DFT results

Q: What does DFT-LDA give for zincblende zinc(II) sulfide (No. 216) (ε_biax = -1.2% in the (001) plane)?
A: The electron effective mass m* is 0.17 m₀.
When unstrained ZnS (cubic, F-43m) is measured, the electron mass is 0.34 m_e.

Task: estimate the r²SCAN+rVV10 result for h-boron nitride (No. 194) (ε_[1-100] = +2%, uniaxial).
Answer: electron effective mass m* 0.54 m₀

Q: What does GGA-PBEsol give for a 2D sheet of ordered W0.5Mo0.5S2?
A: The electron effective mass m* is 0.42 m₀.

Task: estimate the GGA-PBEsol result for Na2PtO6 (R-3) (at 6 GPa) (remark: doubtful).
Answer: electron effective mass m* 1.40 m₀